Calculated properties

PtInTl (F-43m, cubic), with the lattice vectors of PtInAl / DFT-PBEsol (remark: without LO-TO splitting) / top zone-centre optical mode: 180 cm⁻¹
Sr3Ru2SnO9 (Cmmm, orthorhombic) / MACE-MPA-0 (machine-learned potential) (remark: without LO-TO splitting) / top zone-centre optical mode: 745 cm⁻¹
MnFeNi2 (P4/mmm, tetragonal) / MACE-MPA-0 (machine-learned potential) (remark: not the ground state; without LO-TO splitting) / top zone-centre optical mode: 275 cm⁻¹
spinel MgSc2S4 / WC (remark: without LO-TO splitting) / top zone-centre optical mode: 363 cm⁻¹
YTaCu2Si4 (P4mm, tetragonal) / MACE-MPA-0 (machine-learned potential) (remark: without LO-TO splitting) / top zone-centre optical mode: 325 cm⁻¹
MoSSe, free-standing 2D crystal / PET-OMAD-S (machine-learned potential) (remark: without LO-TO splitting) / top zone-centre optical mode: 431 cm⁻¹
ScGa2Al3N6 (Cm) / MACE-MPA-0 (machine-learned potential) (remark: without LO-TO splitting) / top zone-centre optical mode: 716 cm⁻¹
Ag2Pb3 (P-3m1, trigonal) / PBE+D3(BJ) (remark: without LO-TO splitting) / top zone-centre optical mode: 104 cm⁻¹